First-principles data

| formula | system | method | remark | result |
|---|---|---|---|---|
| α-quartz SiO2(10-10) with 7.6 vicinal silanols per nm² | band of the symmetric Si-C stretch of CH3 bonded to Si (mixed with the symmetric Si-O stretch of O bonded to two Si; one mode per cell) at the reacting site after the step O-H* + SiMe3(NMe2) → O-SiMe3* + HNMe2, 1.3 nm² cell | HSE06-D3(BJ) | not checked against measurements; the product may have lower forms; less sure, as it couples to atoms that were held | infrared intensity (per cell, field normal to the surface) 4.4 km/mol |
| hydroxylated α-Al2O3(0001) with a bridging OH density of 15.3 nm⁻² | band of the bend of OH bonded to two Al and Ru (the lower in wavenumber of 2 such; one mode per cell) at the reacting site after the step Ru(dmbd)(CO)3 → Ru(dmbd)(CO)2* + CO (dmbd = 2,3-dimethylbutadiene), supercell cross-section 1.4 nm² | DFT-PBEsol | not checked against measurements; the product may have lower forms | infrared intensity (per cell, field normal to the surface) 0.7 km/mol |
| NH2/NH-terminated amorphous Si3N4 (4.3 NH2/nm², 4.3 NH/nm²) | band of the bend of NH bonded to Hf and Si (one mode per cell) at the reacting site after the step N-H* + Hf(NMe2)4 → N-Hf(NMe2)3* + HNMe2, supercell cross-section 1.2 nm² | DFT-PBEsol | not checked against measurements; one small patch, and a learned potential made the glass; the product may have lower forms; rough, from few k-points | infrared intensity (per cell, summed over both in-plane directions) 320 km/mol |
| InGaZnO4 (amorphous, surface OH: 6.9 nm⁻²) | band of the rock of CH3 bonded to C (mixed with the C-C stretch of CH3 bonded to C; the 3rd highest in wavenumber of 3 such; 2 modes per cell) at the reacting site after the step O-AlMe(OiPr)* + H2O → O-Al(OH)(OiPr)* + CH4 (earlier: AlMe2(OiPr) monomer binds at O-H and loses Me as CH4), supercell cross-section 1.2 nm² | rev-vdW-DF2 | not checked against measurements; one small patch, and a learned potential made the glass; the product may have lower forms | infrared intensity (per cell, field normal to the surface) 1.4 km/mol |
| SH/H-terminated Ge(100)-(2×1) (one of each per dimer, all SH on the same side of the dimer row) | band of the symmetric C-H stretch of CH3 bonded to N (6 modes per cell) at the reacting site after the step S-H* + Hf(NMe2)4 → S-Hf(NMe2)3* + HNMe2, supercell cross-section 1.3 nm² | r2SCAN+rVV10 | not checked against measurements; the product may have lower forms | infrared intensity (per cell, field normal to the surface) 80 km/mol |
| otherwise hydrogen-saturated 2×1 silicon (001) surface | band of the Si-Cl stretch of Cl bonded to Si (one mode per cell) at the reacting site before the step Cl* + H* → HCl(g) (with both atoms from the first of two neighbouring top atoms that aren't dimerised (SiH-Cl and SiH-H); each site atom also has an outer H), supercell cross-section 2.4 nm² | rev-vdW-DF2 | not checked against measurements | infrared intensity (per cell, field normal to the surface) 23 km/mol |
| HfO2(-111) (monoclinic, hydroxylated, terminal OH 2.3/nm², bridging OH 2.3/nm²) | band of the bend of CH bonded to two C and Hf (the 2nd highest in wavenumber of 6 such; 2 modes per cell) at the reacting site after the step O-H* + HfCp2Cl2 → O-Hf(C5H5)2Cl* + HCl, supercell cross-section 1.3 nm² | DFT-PBEsol | not checked against measurements; the product may have lower forms | infrared intensity (per cell, field normal to the surface) 0.1 km/mol |
| Ru(0001) (clean) | band of the C-C stretch of CH bonded to two C and Ru (mixed with the bend of CH bonded to two C and Ru; the higher in wavenumber of 2 such; one mode per cell) at the reacting site before the step C5H5* + H* → CpH (earlier: CpH dissociates at a bond to H), supercell cross-section 1.0 nm² | DFT-PBEsol | not checked against measurements | infrared intensity (per cell, field normal to the surface) 0.0 km/mol |